First-principles data

When the neutral point defect Xe_{i} in ordered RuCl2.5I0.5 (space group Amm2, no. 38) (supercell of 32 atoms) is calculated with DFT-HSE06 (remark: doubtful: the result may owe much to the strain of another method's geometry), the near-Fermi-level density of states (DOS, window half-width ≈ 0.4 eV) is 0.209 states/eV per atom.
When the point defect Au_{Ni} in Ta3Ni (space group Pm-3n, no. 223) (substituted fraction x = 1/8) is calculated with DFT (LDA), the near-Fermi-level density of states (DOS, window half-width ≈ 0.4 eV) is 1.050 states/eV per atom.
When NiSiGe (space group P4/mmm, no. 123) is calculated with DFT-r2SCAN, the near-Fermi-level density of states (DOS, window half-width ≈ 0.4 eV) is 0.292 states/eV per atom.
We ran BEEF-vdW on the neutral point defect Ge_{Ni} (11-fold site) in HfNi3Ge2 (space group P63/mmc, no. 194) (supercell of 36 atoms) and found that its near-Fermi-level density of states (DOS, window half-width ≈ 0.4 eV) is 0.504 states/eV per atom.
When the neutral point defect V_{Se} (next to 2 Mo and 1 Re) in TaMo2ReSe8 (space group Pmm2, no. 25) (supercell of 24 atoms) is calculated with r²SCAN+rVV10, the near-Fermi-level density of states (DOS, window half-width ≈ 0.4 eV) is 0.327 states/eV per atom and the max. atomic spin moment m_s is 0.557 Bohr magnetons.
We ran DFT-PBEsol on RhCo3 (space group P63/mmc) and found that its near-Fermi-level density of states (DOS, window half-width ≈ 0.4 eV) is 1.220 states/eV per atom, its DOS spin polarization near E_F is -10.60 % and its max. atomic spin moment m_s is 1.706 Bohr magnetons.
When the point defect Mg_{Ag} in ScAgZn2 (space group F-43m, no. 216) (substituted fraction x = 1/8) is calculated with SG4, the near-Fermi-level density of states (DOS, window half-width ≈ 0.4 eV) is 0.397 states/eV per atom.
When Co substituting for Mn (8-fold site) in MnFe5Ge3 (space group P-31m) (1 in 4) is calculated with DFT-r2SCAN, the near-Fermi-level density of states (DOS, window half-width ≈ 0.4 eV) is 0.608 states/eV per atom, the DOS spin polarization near E_F is -41.66 %, the total magnetic moment per cell is 57.35 Bohr magnetons and the max. atomic spin moment m_s is 3.391 Bohr magnetons.
When the neutral point defect H_{i} in SrMg3Ag2 (space group P6/mmm, no. 191) (supercell of 36 atoms) is calculated with DFT-r2SCAN, the near-Fermi-level density of states (DOS, window half-width ≈ 0.4 eV) is 0.460 states/eV per atom.
When the neutral point defect V_{Ga} in LaRu2Ga2B (space group P4/mmm, no. 123) (supercell of 24 atoms) is calculated with MS-B86bl, the near-Fermi-level density of states (DOS, window half-width ≈ 0.4 eV) is 0.445 states/eV per atom.
When the point defect Ag_{Ni} in BaNi2Al9 (space group P6/mmm, no. 191) (substituted fraction x = 1/4) is calculated with rev-vdW-DF2, the near-Fermi-level density of states (DOS, window half-width ≈ 0.4 eV) is 0.375 states/eV per atom.
We ran DFT-PBEsol on MgPt6Pd (space group Fm-3m, no. 225) and found that its near-Fermi-level density of states (DOS, window half-width ≈ 0.4 eV) is 0.974 states/eV per atom.